Compound; Symmetry; System; Functional; Remark; Result
amorphous In-Ga-Zn oxide (In:Ga:Zn = 3:1:2); -; "In atom (with a share of the trapped electrons; neighbours O at 2.15, 2.16, 2.22 and 2.31 Å; nearest metal In at 2.82 Å; 2.38 Å from the defect) at interstitial H (charge -1; as a hydroxyl; nearest metals Zn at 2.3 Å, In at 2.4 Å, In at 2.7 Å, In at 2.8 Å and In at 3.0 Å)"; r2SCAN; "not checked against measurements; a learned potential made the glass; metals trap two of the electrons, and in HSE06 such forms are almost never as stable as charge +1; includes a lasting rearrangement of the glass; without the cell's charged background, about 0.2 eV higher per unit of positive charge; with the core hole its sign may differ"; "initial-state In 1s binding energy relative to the average for indium in the defect-free film 0.51 eV; ΔE_B(In 1s, initial state) with respect to the same site in the defect-free cell 0.81 eV"
β-Si3N4(0001) termination carrying 6.0 NH2 + 6.0 NH per nm²; -; "surface N atom (bonded to 2 H and Si, and to Al of the adsorbate; donating 2 H bonds to N; 0.1 Å below the adsorbate-free surface's top heavy atom) beside intact adsorbed AlCl3, coverage 0.67 per nm²"; r2SCAN ΔSCF on r2SCAN+rVV10 geometries; its lab check passed, but had no case like this; "N 1s BE (vs. E_vac of the adsorbate-free surface, one-point calibration to experiment) 403.02 eV; XPS chemical shift of N 1s from the substrate component 2.60 eV; N 1s initial-state shift vs. the substrate line 1.91 eV; core-hole screening contribution to the N 1s BE shift relative to the substrate signal 0.69 eV"
ScAl; #221; scandium-on-aluminum-site plus aluminum monovacancy pair; r2SCAN; "this method missed its lab check on diffusion in compounds; uses lower magnetic states in which it wasn't relaxed"; "migration barrier 1.78 eV; activation enthalpy of diffusion, ΔH_f + ΔH_m, at stoichiometry and 300 °C 3.54 eV; migration energy referenced to the lowest-energy metastable state on the migration path 1.72 eV"
amorphous TiO2 with 4.1 OH per nm²; -; "reaction [C5H5N]H* + HfCl4 → [C5H5N]HfCl3* + HCl at a full inhibitor layer of pyridine (bound by pyridine + H* → C5H6N*; 1.4 per nm²), 1.46 nm² cell, gas at 10 Pa"; transition-state theory on r2SCAN+rVV10; "not checked against measurements; a lower path may exist; an unconfirmed saddle; one patch of a glass that a learned potential made; the reference layer relaxed to a lower form; with estimated vibrations"; "log10 A (s⁻¹), reaction from the adsorbed state, 250 °C 13.1; log k (base 10, k in s⁻¹) for the surface reaction from the adsorbed state at 250 °C -2.0"
gas-phase electron-impact dissociative ionization MoO2I2 + e⁻ → O⁺ + MoOI2 + 2e⁻; -; -; CCSD(T)//ωB97X-D3(BJ); "not checked against measurements; a large triples correction"; 0 K thermochemical threshold energy 19.63 eV
gas-phase reaction between GeCl2 and CH3 yielding GeCl and CH3Cl by abstraction; -; -; ωB97X-D3(BJ); -; "length of the reacting Ge–Cl bond in the first reactant 2.17 Å; Mayer bond order of the reacting Ge-Cl bond in the first reactant 1.10; Hirshfeld charge of Ge in the first reactant 0.37 e"
dissociative electron ionisation of an isolated Co(SiH3)(CO)3 molecule into Co(CO)3⁺, neutral SiH3 and 2 outgoing electrons; -; -; PBE0-D3(BJ)//ωB97X-D3(BJ); "not checked against measurements; the double hybrid and the other functionals disagree"; 0 K thermochemical threshold energy 9.17 eV
a-Ga-Zn-O (cation ratio Ga:Zn = 2:1); -; "Ga atom (bonded to 4 O; 3.21 Å from the defect) at an O vacancy holding one H (charge -1; as H on metal; the missing O was bonded to 2 Ga and 2 Zn; nearest metals Ga at 1.1 Å, Ga at 1.7 Å, Zn at 2.5 Å, Ga at 3.2 Å and Zn at 3.4 Å)"; r2SCAN; "not checked against measurements; a learned potential made the glass; metals trap two of the electrons, and in HSE06 such forms are almost never as stable as charge +1; includes a lasting rearrangement of the glass; without the cell's charged background, about 0.2 eV higher per unit of positive charge; with the core hole its sign may differ"; "initial-state Ga 1s binding energy relative to the average for gallium in the defect-free film -0.16 eV; ΔE_B(Ga 1s, initial state) with respect to the same site in the defect-free cell 0.09 eV"
decomposition step of surface-bound cyclic CH2CH2CH2CH2CH to cyclic CH2CH2CH2CHCH plus adsorbed H on Al/Ir-terminated IrAl(110); -; -; harmonic transition-state theory on rev-vdW-DF2; this method missed its lab check on barriers; "base-10 logarithm of the forward reaction rate constant in s⁻¹ at 200 °C 8.6; base-10 logarithm of the forward reaction rate constant in s⁻¹ at 300 °C 9.3; base-10 logarithm of the forward reaction rate constant in s⁻¹ at 400 °C 9.7; log10 of the reverse rate constant in s⁻¹ at 300 °C, per site at unit coverages 1.8"
perovskite-type SrTiO3 in which zirconium replaces 6 of the titanium atoms in 8 formula units; -; one quasi-random cell, stress-free, space group P21, pseudocubic axes a ≤ b ≤ c; LDA; the same calculation in PBEsol on the r2SCAN+rVV10 structure missed its lab check; "clamped-ion permittivity ε_∞,a 4.96; ε_∞ along b 4.98; electronic (ion-clamped) permittivity along c 4.84"
reaction CCHC* → CHC* + C* on Si-terminated HfSi(210) (axes b < c < a); -; -; RPBE//rev-vdW-DF2; -; reaction barrier measured from the adsorbed reactant 2.02 eV
tetragonal (P42/nmc) ZrO2 with Al on 12.5% of the cation sites, Ti on 6.25% of the cation sites and compensating vacancies on 3.12% of the O sites; -; stress-free, one quasi-random Zr26Al4Ti2O62 cell; r2SCAN+rVV10; -; average volume per cation 33.14 Å^3
pair of neutral K and Ca atoms in vacuum; -; lowest electronic state found, classical scattering by the repulsive part of the potential, Ca striking K at rest, by laboratory energy; scalar-relativistic r2SCAN; not checked against measurements; "elastic stopping cross section at 203 eV 378 eV Å²; elastic stopping cross section at 608 eV 620 eV Å²; elastic stopping cross section at 2025 eV 961 eV Å²; elastic stopping cross section at 6075 eV 1260 eV Å²"
AlMe2Cl adsorbed on bare GaP(110); -; coverage 0.80 per nm², intact; r2SCAN+rVV10; -; "surface distortion energy 0.34 eV; energy cost of distorting the adsorbate from its free geometry to its adsorbed geometry 0.77 eV; adsorbate-surface interaction energy relative to the deformed fragments -2.92 eV; change in nonlocal dispersion energy on adsorption -0.36 eV"
gas-phase electron-impact dissociative ionization C5F10O + e⁻ → F⁺ + CF3C(O)C(CF3)2 + 2e⁻; -; parent molecule: perfluoro(3-methyl-2-butanone); PBE0-D3(BJ)//ωB97X-D3(BJ); -; 0 K thermochemical threshold energy 21.66 eV
zinc-blende InP; -; W(In) center; r2SCAN+rVV10; the spin is unsure; "number of unpaired electrons (q = +2) 1; number of unpaired electrons (q = +1) 2; μ_W in the PAW sphere at defect charge state q = +2 0.76 Bohr magnetons; μ_W in the PAW sphere at defect charge state q = +1 1.42 Bohr magnetons"